First-principles data

transition-state theory on r2SCAN+rVV10 gives the reaction O-GeH3* + NH3 → O-GeH2(NH2)* + H2 (co-reactant's ligand exchange; following O-H* + Ge2H6 → O-GeH3* + GeH4; the grafted Ge is bonded to one O of the surface; GeH3 = germyl) on α-cristobalite SiO2(101) surface with 4.9 single silanol groups/nm² (in-plane supercell area of 1.63 nm²) (remark: this method missed its lab check on barriers) a lg(r/s⁻¹) per vacant site for reaction from the gas phase at 100 °C and 1 Torr of -12.1, a lg(r/s⁻¹) per vacant site for reaction from the gas phase at 200 °C and 1 Torr of -9.5, a lg(r/s⁻¹) per vacant site for reaction from the gas phase at 300 °C and 1 Torr of -7.7, a lg(r/s⁻¹) per vacant site for reaction from the gas phase at 400 °C and 1 Torr of -6.5, a decadic logarithm of the unimolecular rate constant (s⁻¹) for reaction of the adsorbed complex at 100 °C of -11.2 and a decadic logarithm of the unimolecular rate constant (s⁻¹) for reaction of the adsorbed complex at 200 °C of -6.7.